Within HSE06 hybrid DFT, monoclinic HfTaPd10 [C2/m, monoclinic] is found to have a mean atomic volume of 15.4 Å³/atom.
Within r2SCAN meta-GGA, Y2C electride [R-3m] is found to have a ΔH_f of -0.48 eV atom⁻¹.
Within r2SCAN meta-GGA, cubic SrAu4Ag [F-43m, cubic] is found to have a free-carrier plasma energy averaged over all directions of 4.667 eV and a direction-averaged ρλ of 19.00 10⁻¹⁶ Ω m².
monoclinic Sn2GePb5 [Pm, monoclinic] (+4.5% biaxial strain in the (001) plane) was studied in r2SCAN meta-GGA, where its electronic density of states near the Fermi level (within about 0.2 eV) equals 0.250 states/eV per atom, its total energy per atom referenced to zero strain equals 29.23 meV/atom and its average in-plane stress (σ_xx + σ_yy)/2 (tensile > 0) equals 2.512 GPa.
rhombohedral Al7As4Sb3 [R3m, rhombohedral] was studied in DFT (PBEsol), where its mean atomic volume equals 25.5 Å³/atom.
Within DFT (PBEsol), trigonal Ca2Au2PSb [P3m1, trigonal] (at 3 GPa) is found to have a lowest q = 0 optical phonon frequency ν_opt (minus sign if imaginary) of 58.69 cm^-1.
tetragonal NbCoIrSi2 [I-4m2, tetragonal] was studied in WC, where its theoretical E_gap equals 0.00 eV.
Hf3Ru6In2Ga [Immm] was studied in DFT (PBEsol), where its ΔH_f equals -0.45 eV atom⁻¹.